Simulation summary

Crystal	System	Functional	Remark	Result
H/Si(110) (1 ML, one H on each top Si)	surface Si atom (bonded to 3 Si, and to O of the adsorbate; 0.2 Å above the adsorbate-free surface's top heavy atom) beside reacted RuO4 (split into HO3Ru (with H from the slab, on Si) and O (on Si)), adsorbate coverage of 0.80 per nm²	r2SCAN ΔSCF on r2SCAN+rVV10 geometries	its lab check passed, but had no case like this; other products may be lower	binding energy Eb of the silicon 2p3/2 level with respect to the vacuum level of the surface without adsorbates (calibrated to one measured line) 104.63 eV; silicon 2p3/2 core-electron binding energy shift (ΔCEBE) from the same level in the substrate 0.74 eV; ΔBE_initial(Si 2p3/2) vs. substrate peak 0.37 eV; screening component of the substrate-referenced silicon 2p3/2 binding-energy shift 0.37 eV
α-cristobalite SiO2(101) surface with 4.9 single silanol groups per nm²	Si atom (in C4H13N2O3Si; bonded to H and 2 N, and to O of the surface) of the adsorbed product of the step O-SiH(NMe2)2* + O3 → O-SiH(NMe2)(NMeCH2-OOOH)* (earlier: SiH(NMe2)3 binds at O-H and loses NMe2 as HNMe2), adsorbate coverage of 0.61 per nm²	PBEsol ΔSCF on r2SCAN+rVV10 geometries	its lab check passed, but had no case like this; the product may have lower forms	binding energy Eb of the silicon 2p3/2 level with respect to the vacuum level of the surface without adsorbates (calibrated to one measured line) 107.32 eV; silicon 2p3/2 core-electron binding energy shift (ΔCEBE) from the same level in the substrate -1.08 eV
hydroxylated wurtzite ZnO(0001) surface with 5.6 OH per nm² in bridge sites	Si atom (bonded to 3 H and N, and to O of the surface; one of 2 alike) of intact adsorbed trisilylamine, adsorbate coverage of 0.92 per nm²	HSE06 ΔSCF on r2SCAN+rVV10 geometries	its lab check passed, but had no case like this; the slab has an unscreened polarization field; the slab's own field lowers the top's lines by roughly 0.2 eV against the substrate's; at best metastable, as a reacted form is lower; a bond of the surface opens	binding energy Eb of the silicon 2p3/2 level with respect to the vacuum level of the surface without adsorbates (calibrated to one measured line) 104.41 eV
clean β-Si3N4(0001) surface	surface Si atom (bonded to 3 N, and to F of the adsorbate; 0.3 Å below the adsorbate-free surface's top heavy atom; one of 3 alike) beside reacted MoF6 (split into F3Mo (on N) and 3 × F (on Si)), adsorbate coverage of 0.67 per nm²	r2SCAN ΔSCF on r2SCAN+rVV10 geometries	its lab check passed, but had no case like this; the surface is metastable, as it has a lower form; other products may be lower	binding energy Eb of the silicon 2p3/2 level with respect to the vacuum level of the surface without adsorbates (calibrated to one measured line) 107.31 eV; silicon 2p3/2 core-electron binding energy shift (ΔCEBE) from the same level in the substrate 0.50 eV; ΔBE_initial(Si 2p3/2) vs. substrate peak 0.32 eV; screening component of the substrate-referenced silicon 2p3/2 binding-energy shift 0.18 eV
buckled-dimer Si0.5Ge0.5(100)p(2×2) surface without adsorbates	Si atom (bonded to 2 N and 2 C) of intact adsorbed SiMe2(NMe2)2, adsorbate coverage of 0.82 per nm²	HSE06 ΔSCF on r2SCAN+rVV10 geometries	its lab check passed, but had no case like this; one random arrangement of the alloy; at best metastable, as a reacted form is lower	binding energy Eb of the silicon 2p3/2 level with respect to the vacuum level of the surface without adsorbates (calibrated to one measured line) 106.80 eV; silicon 2p3/2 core-electron binding energy shift (ΔCEBE) from the same level in the substrate 2.57 eV
bare CoSi2(111), ending in a Si-Co-Si trilayer	surface Si atom (bonded to 4 Co and Si, and to Ti of the adsorbate; 1.5 Å below the adsorbate-free surface's top heavy atom) beside reacted TiBr4 (split into Br3Ti (on Co and Si) and Br (on Co and Si)), coverage 0.91 per nm²	RPBE ΔSCF on r2SCAN+rVV10 geometries	its lab check passed, but had no case like this; other products may be lower	Si 2p3/2 core-level binding energy (CLBE, Fermi-level reference, aligned to one measured peak) 99.62 eV; silicon 2p3/2 core-electron binding energy shift (ΔCEBE) from the same level in the substrate 0.12 eV
pristine (-111) facet of m-ZrO2	Si atom (bonded to 4 Cl, and to O of the surface) of intact adsorbed SiCl4, adsorbate coverage of 0.75 per nm²	PBEsol ΔSCF on r2SCAN+rVV10 geometries	its lab check passed, but had no case like this; at best metastable, as a reacted form is lower	binding energy Eb of the silicon 2p3/2 level with respect to the vacuum level of the surface without adsorbates (calibrated to one measured line) 107.91 eV
pristine iridium (111) substrate	Si atom (in SiH; bonded to H, and to 3 Ir of the surface) of the adsorbed product of the step SiH3* → SiH2* + H* (earlier: SiH4 dissociates at its bond to H), adsorbate coverage of 0.98 per nm²	PBEsol ΔSCF on r2SCAN+rVV10 geometries	its lab check passed, but had no case like this; one H had left the Si atom beforehand, which the equation doesn't show; the product may have lower forms	Si 2p3/2 core-level binding energy (CLBE, Fermi-level reference, aligned to one measured peak) 99.72 eV
clean NiSi(010) slab (Miller indices referred to the Pnma cell with b shortest)	surface Si atom (bonded to 4 Ni and Si, and to I of the adsorbate; level with the adsorbate-free surface's top heavy atom) beside intact adsorbed SiI4, adsorbate coverage of 0.89 per nm²	r2SCAN ΔSCF on r2SCAN+rVV10 geometries	its lab check passed, but had no case like this; the thin slab distorts; the surface is metastable, as it has a lower form; partly dissociated, with a bond stretched by over 18%; at best metastable, as a reacted form is lower	Si 2p3/2 core-level binding energy (CLBE, Fermi-level reference, aligned to one measured peak) 99.74 eV; silicon 2p3/2 core-electron binding energy shift (ΔCEBE) from the same level in the substrate 0.17 eV; ΔBE_initial(Si 2p3/2) vs. substrate peak 0.24 eV; screening component of the substrate-referenced silicon 2p3/2 binding-energy shift -0.07 eV
clean (001)-oriented C54 TiSi2 surface	surface Si atom (bonded to 2 Si and 2 Ti, and to C of the adsorbate; level with the adsorbate-free surface's top heavy atom; one of 2 alike) beside reacted CF (split into C (on Si and Ti) and F (on Ti)), adsorbate coverage of 0.64 per nm²	PBEsol ΔSCF on r2SCAN+rVV10 geometries	its lab check passed, but had no case like this; the thin slab distorts; the surface is metastable, as it has a lower form; other products may be lower	Si 2p3/2 core-level binding energy (CLBE, Fermi-level reference, aligned to one measured peak) 99.73 eV; silicon 2p3/2 core-electron binding energy shift (ΔCEBE) from the same level in the substrate 0.58 eV